First-principles data

r²SCAN run on FeNbO4 (No. 12) finished: K_0 = 177 GPa